Simulation summary

When KSmSe2 (R-3m) is calculated with r2SCAN+rVV10, the bulk over shear modulus is 1.55, the longitudinal sound speed is 3.94 km/s, the transverse sound speed is 2.32 km/s, the mean sound speed is 2.57 km/s, the Debye temperature is 247 K and the minimum lattice thermal conductivity is 0.50 W/(m K).

When B₇RhY₃ (No. 63) is calculated with r²SCAN, the mean Bader charge (Y) is 1.63 e, the mean Bader charge (Rh) is -0.20 e and the mean Bader charge (B) is -0.67 e.

When SbTi₃ (No. 59) is calculated with r²SCAN, the states at the Fermi level per eV per atom of its element (Ti 3d) is 0.92, the states at the Fermi level per eV per atom of its element (Sb 5s) is 0.012 and the states at the Fermi level per eV per atom of its element (Sb 5p) is 0.096.

When Cu₄Se₃Tl (No. 123) is calculated with r²SCAN (remark: metallic, and in good metals electrons carry most of the heat), the electronic thermal conductivity by Wiedemann Franz at 300 K is 11 W/(m K), the bulk over shear modulus is 2.94, the longitudinal sound speed is 3.16 km/s, the transverse sound speed is 1.53 km/s, the mean sound speed is 1.72 km/s, the Debye temperature is 190 K and the minimum lattice thermal conductivity is 0.48 W/(m K).